Computed values

Crystal; Symmetry; Case; Method; Remark; Result
clean ruthenium (0001) surface; -; "reaction Hf(NMe2)4 → C8H23HfN4* + H* (by C-H scission; Hf(NMe2)4 = tetrakis(dimethylamido)hafnium) at a full inhibitor layer of aniline (bound by aniline → C6H6N* + ½ H2; 1.9 per nm²), simulation cell cross-section 1.57 nm²"; r2SCAN+rVV10; not checked against measurements; "ΔE‡ relative to the separated reactants -0.77 eV; surface reaction barrier starting from the adsorbed state 0.38 eV; ΔETS = ETS(with inhibitor) − ETS(without inhibitor), best site on each surface 2.80 eV; ΔE_rxn (separated reactants → adsorbed products) -1.16 eV"
3C-GaP; -; Zn–O defect pair (ZnGa–OP), total spin moment of 1 μB in the -1 charge state and 0 μB in the -2 charge state; HSE06; "one charge is never the lowest (negative U); the pair isn't bound at some charges; one vibration describes it poorly; from an extrapolated curve; such barriers missed their lab check, and real ones can be far lower"; height of the crossing point above the initial-state minimum in the configuration coordinate diagram, hole capture at q = -2 0.44 eV
CH3OH adsorbed on Si-terminated TaSi2(10-12); -; -; r2SCAN+rVV10//rev-vdW-DF2; the same calculation in rev-vdW-DF2 missed its lab check; "ΔE_ads (negative for stable adsorption) -0.68 eV; E_form (ref. CH4(g), H2O(g), H2(g)) 0.60 eV"
SiO2(101) in the α-cristobalite phase functionalized with Si-H groups at 4.9 nm⁻²; -; MoCl5 adsorbed, simulation cell cross-section 1.63 nm²; r2SCAN+rVV10; not checked against measurements; molecular adsorption energy, E(surface + molecule) − E(surface) − E(molecule) -0.46 eV
parallel-stacked bilayer WSe2 along the AbA BcB → AbA CaC sliding path; -; -4% equibiaxial strain, bottom-up stacking notation, uppercase anions; r2SCAN+rVV10; not checked against measurements; "maximum interlayer shear stress 374 MPa; C11 component of the monolayer's 2D stiffness tensor 179.3 N/m; C12 component of the monolayer's 2D stiffness tensor 32.9 N/m"
clean molybdenum (110) surface; -; "reaction AcOH → C2H3O2* + H* (by C-H scission; AcOH = acetic acid), simulation cell cross-section 1.12 nm²"; RPBE//r2SCAN+rVV10; "r2SCAN+rVV10 missed its lab check on barriers; the adsorbed molecule has a nearly broken bond"; surface reaction barrier starting from the adsorbed state 0.81 eV
amorphous Si3N4 with 4.3 F and 4.3 NH per nm²; -; HfCl4 adsorbed, 1.16 nm² cell; HSE06-D3(BJ)//r2SCAN+rVV10; "not checked against measurements; one patch of a glass that a learned potential made; the slab has a lower form"; molecular adsorption energy, E(surface + molecule) − E(surface) − E(molecule) -1.17 eV
O-site vacancy in 5:1 In:Zn amorphous oxide (cation atomic ratio); -; mean of the values at the individual sites; r²SCAN; "a learned potential made the glass; not checked against measurements; the RPA puts such levels lower in energy; leaves out sites that trap nothing, so probably too deep for the whole film; some of its traps are shallow in r2SCAN, and may ionise in a larger cell"; "(+2/0) transition level below the conduction band -0.67 eV; E_CBM − ε(+2/0), with any energy-lowering hop made in each charge state -0.92 eV; Ec − Et(+2/0), both charges kept at one site -0.47 eV"
amorphous In-Ga-Zn oxide (In:Ga:Zn = 5:1:3); -; O atom (bonded to 3 In and 1 Zn at 1.91 to 2.17 Å), defect-free, quenched sample 1; r²SCAN; "such values missed their lab check; a learned potential made the glass"; "¹⁷O NMR quadrupolar coupling parameter C_Q -2.40 MHz; ηQ 0.59"
baddeleyite (O2Zr); -; Ga on the Zr site (GaZr), q = -1, w/o free-carrier scattering, directional avg.; r2SCAN + T-matrix and Boltzmann transport; "this method missed its lab check on dopants that give free carriers; the defect's scattering is probably a little low; the host's anharmonic force constants fit less well than usual"; concentration of defects at which the phonon thermal conductivity at 300 K falls by 10% 7.1e+19 cm^-3
isolated Ir adatom on F-covered Si(111) (F bound 1:1 to the top-layer Si atoms); -; -; PBEsol; "the same calculation in r2SCAN+rVV10 missed its lab check on metal adatoms; it lies within the top layers, so is no ordinary adatom; an idealized termination"; atomic adsorption energy with respect to the isolated atom (negative means binding) -7.016 eV
clean copper (111) surface; -; "reaction [C2F3O2]* + HfCl4 → Cl* + [C2F3O2]HfCl3* at a full inhibitor layer of CF3COOH (bound by CF3COOH → C2O2F3* + ½ H2; 6.1 per nm²), less one molecule per cell,, 1.48 nm² supercell, gas pressure 10 Pa"; transition-state theory on optB88-vdW//r2SCAN+rVV10; "not checked against measurements; from a constrained structure, not a true saddle; the top may be a constrained point on the way into the layer; with estimated vibrations"; log10 of the forward rate constant from the adsorbed state (s⁻¹) at 250 °C 8.3
clean Ru(0001) vs. SiOCH modelled as methylated a-SiO2 with 2.8 Si-CH3/nm² and 1.4 OH/nm²; -; "initial uptake of tricarbonyl(1,3-cyclohexadiene)ruthenium after the inhibitor acetic acid (100 Pa; a layer with a one-molecule gap in each cell wherever it stays, which leaves SiOCH with none), at 10 Pa precursor"; transition-state theory on r2SCAN+rVV10 (no better than guessing on published processes); "this method missed its lab check on sticking probabilities; first steps on ideal surfaces, not a film's selectivity; one patch of a glass that a learned potential made; the limits are for a further step that takes 1 s or no time; the slab may have a lower form; this approach missed its lab check on selectivity; uptake on Ru(0001) is rough"; "lower bound on log10 of the ratio of uptake rates, Ru(0001) to SiOCH, at 150 °C -8.0; lower bound on log10 of the ratio of uptake rates, Ru(0001) to SiOCH, at 250 °C -6.7; lower bound on log10 of the ratio of uptake rates, Ru(0001) to SiOCH, at 350 °C -5.9; log10(uptake rate on Ru(0001) / uptake rate on SiOCH) at 150 °C, upper limit -7.0; log10(uptake rate on Ru(0001) / uptake rate on SiOCH) at 250 °C, upper limit -4.7; log10(uptake rate on Ru(0001) / uptake rate on SiOCH) at 350 °C, upper limit -4.4"
free pair of neutral carbon and niobium atoms; -; lowest electronic state found, relative to the separated-atom limit; scalar-relativistic Hartree-Fock; not checked against measurements; pair potential V(r) at r = 1.5 Å 0.069 eV
gaseous SbO2F; -; name: fluorodioxoantimony; B2GP-PLYP-D3(BJ)//ωB97X-D3(BJ); not checked against measurements; "vertical IP 12.11 eV; IP_ad 11.61 eV; VEA 1.99 eV; AEA 3.30 eV; anion vertical electron detachment energy (VEDE) 4.60 eV"
melt-quenched amorphous InGaZnO4 (quench rate 270 K/ps); -; O atom (neighbours In at 2.11 Å (which has 5 O), In at 2.25 Å (6 O), In at 2.27 Å (6 O), In at 2.39 Å (6 O)), quenched, defect-free, sample ID 3, 1 eV broadening applied, energy calibrant: measured ZnO peak; r2SCAN with a full core hole; "not checked against measurements; a learned potential made the glass"; "O K-edge absorption cross section at the 1st of 3 peaks 1.19 Mb; cross section at the 2nd of 3 maxima in the O K-edge NEXAFS 0.91 Mb; O K-edge XANES intensity at the top of peak 3 of 3 (as a cross section) 0.37 Mb"
oxidation of the Ge–H bond in the Ge cluster model GeH(GeH3)2-H by HOCl in aqueous solution; -; oxidation by a one-step mechanism, 1 mol dm⁻³ etchant, 3 explicit water molecules added; ωB97M-V/SMD//B3LYP-D4; this method missed its lab check; "Gibbs energy change ΔG for forming the prereaction complex from the separated reactants at 25 °C 27.7 kJ mol⁻¹; Gibbs energy of the transition state relative to the separated reactants (Ge-O forms, H-O forms, Ge-H breaks and O-Cl breaks, 25 °C) 125.8 kJ/mol; G(product complex) − G(separated reactants) at 25 °C -304.1 kJ mol⁻¹"
aqueous conversion of [RuF3(OH)(H2O)2]⁻ (octahedral, doublet) to [RuF3(OH)]⁻ (square planar, quartet); -; reaction balanced with liquid water; ωB97M-V/SMD//B3LYP-D4 with no outer waters; not checked against measurements; standard Gibbs energy change at 25 °C 22.2 kJ mol⁻¹
gaseous ZrFCl; -; name: chlorofluorozirconium; r2SCAN-D4//ωB97X-D3(BJ); "not checked against measurements; a ground state's spin is unsure"; "AEA 0.96 eV; anion vertical electron detachment energy (VEDE) 1.09 eV"
Pb; Fm-3m; A step (close-packed, with a square microfacet) on the (111) surface, unreconstructed, one layer high, from the vicinal (223) surface with terraces 14.1 Å wide; PBEsol; "the same calculation in r2SCAN+rVV10 missed its lab check; not converged with the slab's thickness or the k-mesh"; "ledge formation energy per edge repeat unit 136 meV; step formation energy β per unit length 38.9 meV/Å"
alpha-Ga2O3; R-3c; interstitial W; HSE06; this charge state isn't settled; "d_min(W–O), q = +6 1.79 Å; d_min(W–O), q = +5 1.82 Å; d_min(W–O), q = +4 1.85 Å; d_min(W–O), q = +3 2.00 Å; d_min(W–O), q = +2 2.08 Å"
gas-phase dissociative ionization e⁻ + HNEt2 → CH3CHNHCH2CH3 + H⁺ + 2 e⁻; -; parent molecule: diethylamine; PBE0-D3(BJ)//ωB97X-D3(BJ); -; 0 K thermochemical threshold energy 17.32 eV
HfO2(-111) (monoclinic, fluorinated surface, 18.3 F/nm²); -; ligand transfer F* + BCl3 → Cl* + BFCl2, which hands Cl to a top Hf atom (originally bonded to 5 F and 3 O), 1.31 nm^2 surface supercell; rev-vdW-DF2//r2SCAN+rVV10; "not checked against measurements; a surface atom is also pulled from its site; the starting site has a lower form; the surface is metastable, as it has a lower form"; energy of the adsorbed product state with respect to the separated reactants -0.23 eV
a C dangling bond (backed by three Si, a C adatom over a second-layer C) near the interface of SiO2 on the polar faces of 4H-SiC; -; 0.5 Å into the amorphous SiO2 from interface 1, the Si face, (0001), of 4H-SiC against SiO2, total charge 0, reaction: C• + H2 → C-H + H; HISS; "one path at one site in one model; the released atom ends up bonded, not free; the same calculation in HSE06 missed its lab check"; "activation barrier in the forward direction 0.64 eV; reverse activation energy 3.03 eV; reaction energy, ΔE -2.39 eV"